DFT results

- the reaction CCHCHCHCHC* → 2 CHCHC* on Ir(111): harmonic transition-state theory on r2SCAN+rVV10//rev-vdW-DF2 (remark: the same calculation in rev-vdW-DF2 missed its lab check on barriers) decadic logarithm of the forward rate coefficient in s⁻¹ at 200 °C -3.6, decadic logarithm of the forward rate coefficient in s⁻¹ at 300 °C -0.6, decadic logarithm of the forward rate coefficient in s⁻¹ at 400 °C 1.6, log10 k_b (s⁻¹ per site, unit coverages) at 300 °C 2.2
- AlN(0001) with 75% of the surface Al atoms bearing NH₂ and 25% bearing NH₃, ethanol adsorbed, slab cell with a surface area of 1.00 nm²: transition-state theory on HSE06-D3(BJ)//r2SCAN+rVV10 (remark: not checked against measurements; the polar slab has an unscreened field) activation energy for molecular desorption from the Arrhenius equation at 250 °C 0.35 eV, decadic logarithm of the molecular desorption rate constant in s⁻¹ at 150 °C 12.0, decadic logarithm of the molecular desorption rate constant in s⁻¹ at 250 °C 12.8
- scission of SiCl₃N(CH₃)₂* into SiCl₂N(CH₃)₂* and Cl* on Si-terminated MnP-type RhSi(011) (cell axes ordered b < a < c): harmonic transition-state theory on RPBE//rev-vdW-DF2 log10 k_b (s⁻¹ per site, unit coverages) at 300 °C -5.8, log10 of the reaction probability per gas-surface collision at 300 °C -15.4
- sphalerite TeZn, substitutional Cr on the Zn site: hybrid DFT (HSE06) (remark: this method missed its lab check) lowest stable charge state -1 e
- the gas-phase dissociative electron attachment e⁻ + NHiPr → MeCH=NH + CH3⁻, parent molecule: isopropylaminyl radical: CCSD(T)//ωB97X-D3(BJ) (remark: not checked against measurements) thermochemical onset at 0 K 0.61 eV
- parallel-plate capacitor of wurtzite-type AlN(0001) with both Pt(001) plates grounded, ferroelectric: 8 cation layers, single domain, electrodes: FCC Pt strained to the ferroelectric, interfaces: abrupt: r2SCAN+rVV10 (remark: this method missed its lab check; includes any change in the interface's bonding) change in electron Schottky barrier height on polarization reversal (P away from minus toward the electrode) -0.17 eV, thick-film-scaled change in the interfacial barrier E_C − E_F on ferroelectric switching (P away from minus toward the electrode) -0.17 eV, effective screening length -0.006 Å
- aqueous [CrF5(OH)], octahedral, singlet: B3LYP-D4/C-PCM with no outer waters min. bond length (Cr-F) 1.739 Å, max. Cr-F bond distance 1.782 Å, Cr–OH bond length 1.673 Å
- gas-phase dissociative ionization e⁻ + Zr(NMe2)2(OH)2 → Zr(NMe2)2(OH)⁺ + OH + 2 e⁻: B2GP-PLYP-D3(BJ)//ωB97X-D3(BJ) (remark: not checked against measurements) thermochemical onset at 0 K 10.88 eV
- [Pd(NO₃)(OH)(H₂O)₂] dissolved in water, square planar, singlet, ligand bound by 1 O; ligand, in any protonation state: nitrate: B3LYP-D4/C-PCM with no outer waters highest ν_harm 3780 cm⁻¹
- gas-phase reaction MoCp(allyl)(CO)2 → MoCp(allyl)(CO) + CO: a collision-limit estimate on PBE0-D3(BJ) (remark: not checked against measurements; a ground state's spin is unsure) upper-limit estimate of log10(k_∞ / s⁻¹) at T = 200 °C -6.0, upper-limit estimate of log10(k_∞ / s⁻¹) at T = 300 °C -1.7, upper-limit estimate of log10(k_∞ / s⁻¹) at T = 400 °C 1.3
- bare W(110) slab, N,N-dimethylaniline adsorbed, slab cell with a surface area of 1.13 nm²: transition-state theory on r2SCAN+rVV10 activation energy for molecular desorption from the Arrhenius equation at 250 °C 3.82 eV, log₁₀ of the Arrhenius prefactor for desorption of the intact molecule, in s⁻¹, at 250 °C 20.5, decadic logarithm of the molecular desorption rate constant in s⁻¹ at 150 °C -25.0, decadic logarithm of the molecular desorption rate constant in s⁻¹ at 250 °C -16.2, decadic logarithm of the molecular desorption rate constant in s⁻¹ at 350 °C -10.4, decadic logarithm of the molecular desorption rate constant in s⁻¹ at 450 °C -6.1
- clean anatase TiO₂ (101) slab, ligand transfer O* + NbF5 → O-NbF4* + F*, which hands F to a top Ti atom (originally bonded to 5 O), A = 1.55 nm² per surface cell: r2SCAN+rVV10 fluorine-titanium distance in the transition-state geometry, for the bond that forms 1.89 Å, niobium-oxygen distance in the transition-state geometry, for the bond that forms 1.84 Å, r(Nb-F) at the TS, bond broken 2.47 Å, lower bound on the magnitude of the transition-state imaginary frequency 79 cm⁻¹
- single Nb adatom on one-layer MoS₂, unreacted with the surface: DFT (PBEsol) (remark: the same calculation in r2SCAN+rVV10 missed its lab check; the program warned about an electronic state) adsorption energy relative to the isolated gas-phase atom (positive = exothermic) 3.19 eV
- (2×2)-O/Ru(0001) (0.25 ML, hcp hollow), C atom (bonded to 3 H and C) of intact adsorbed Pt(MeCp)Me3, adsorbed at a surface density of 0.99 × 10¹⁴ per cm²: RPBE ΔSCF on r2SCAN+rVV10 geometries (remark: its lab check passed, but had no case like this; partly dissociated, with a bond stretched by over 18%) C 1s binding energy (referenced to the Fermi level, calibrated to one measured line) 284.97 eV
- gas-phase reaction Al(NEt2)3 + H2S → Al(NEt2)2(SH) + HNEt2: transition-state theory on r2SCAN-D4//PBE0-D3(BJ) (remark: not checked against measurements; the reactants first form a complex; the barrier from the reactants' complex may be much higher) log10 of the rate per molecule in s⁻¹ at a co-reactant partial pressure of 100 Pa and 200 °C 3.9, log10 of the rate per molecule in s⁻¹ at a co-reactant partial pressure of 100 Pa and 300 °C 3.5, log10 of the rate per molecule in s⁻¹ at a co-reactant partial pressure of 100 Pa and 400 °C 3.3
- the aqueous cleavage of the Si-O bond of Si(OSiH3)(OH)2-OSiH3 (a cluster model of SiO2) by HF, 2 further explicit waters, etchant at 1 mol/L, associative path: LC-ωPBE-D3(BJ)/SMD//B3LYP-D4 (remark: this method missed its lab check; in ωB97M-V/SMD it lies below a neighboring minimum, so is no barrier from that side) ΔG‡(TS2, H transfer) measured from the separated reactants at 25 °C 50.3 kJ/mol
- Ta(CH₃O)₂(NH) adsorbed on (101̄1)-oriented ε-TaN terminated by nitrogen atoms: rev-vdW-DF2 tantalum–nitrogen bond length in the adsorbate 2.04 Å
- amorphous InGaZnO4, O atom (bonded to 2 In and 1 Ga; 2.97 Å from the defect) at an O vacancy (charge +2; the missing O was bonded to 1 In and 3 Zn; nearest metals Zn at 2.0 Å, Zn at 2.1 Å, In at 2.3 Å, Zn at 2.6 Å and In at 3.2 Å): DFT (r2SCAN) (remark: not checked against measurements; a learned potential made the glass; without the cell's charged background, about 0.2 eV higher per unit of positive charge; with the core hole its sign may differ) initial-state O 1s core-level binding energy shift relative to the O average in the defect-free film 0.37 eV, initial-state contribution to the O 1s binding energy shift, referenced to the same atom with no defect present 0.22 eV
- monoclinic P21/c ZrO₂ with 12.5% cation-site Gd doping and 3.12% of O sites vacant for charge compensation, Zr₂₈Gd₄O₆₂ SQS supercell, one configuration, matched to the polar phase's (111) plane at +2% biaxial strain, own lowest-energy orientation: DFT (r2SCAN) (remark: not checked against measurements) minimum pseudocubic lattice parameter 5.064 Å, length of the middle pseudocubic axis 5.204 Å, longest pseudocubic axis 5.375 Å
- gaseous CoHCl2⁺, quartet, rearranged, cation of: dichlorohydridocobalt: ωB97X-D3(BJ) harm. freq. (mode 1/6, ascending) 37 cm⁻¹, harm. freq. (mode 2/6, ascending) 72 cm⁻¹, harm. freq. (mode 3/6, ascending) 252 cm⁻¹, harm. freq. (mode 4/6, ascending) 509 cm⁻¹, harm. freq. (mode 5/6, ascending) 591 cm⁻¹, harm. freq. (mode 6/6, ascending) 2891 cm⁻¹
- reaction Ir(acac)3(g) + AlI3(g) + 21/2 H2(g) → IrAl(s) + 15/2 C2H4(g) + 3/2 I2(g) + 6 H2O(g), acac: acetylacetonate: optB88-vdW//rev-vdW-DF2 (remark: this method missed its lab check, putting depositions too far uphill) electronic energy of reaction 1.67 eV, ΔG at 200 °C with each gas at 1 bar -0.38 eV, ΔG at 300 °C with each gas at 1 bar -1.05 eV, ΔG at 400 °C with each gas at 1 bar -1.68 eV
- otherwise clean Si(001)-2×1, strained by +3.0% in its plane, reaction SiH2Cl* → SiH2* + Cl* (decomposition of an adsorbed fragment; the group's Cl moves to a surface Si atom that is three or more bonds from its site, and its Si atom bonds to a surface Si atom that is two bonds from its site) at the two atoms of one dimer (Si-SiH2Cl and Si-Cl), 2.51 nm² cell: RPBE//r2SCAN+rVV10 (remark: not checked against measurements; a bare dimer is flat rather than buckled in some state; its electronic state is in doubt; on this stretched face a flat dimer may be lower; the path was followed in a higher electronic state) reaction energy -0.16 eV
- cubic Mo (Im3̄m), freestanding 1.78-nm-thick (110)-oriented thin film, thickness: 8 atomic layers, adsorbate: F (ordered, top side only), coverage: 7.1 atoms/nm²: RPBE on rescaled r2SCAN geometries Fermi-level DOS normalized per conductor atom 0.722 states/(eV atom)
- SiH₂F₂ adsorbed on Si-terminated t-MoSi₂(112): detailed balance with unit sticking on r2SCAN+rVV10//rev-vdW-DF2 (remark: the same calculation in rev-vdW-DF2 missed its lab check on binding energies) log₁₀ of the desorption rate coefficient in s⁻¹ at 200 °C 12.7, log₁₀ of the desorption rate coefficient in s⁻¹ at 300 °C 13.0, log₁₀ of the desorption rate coefficient in s⁻¹ at 400 °C 13.2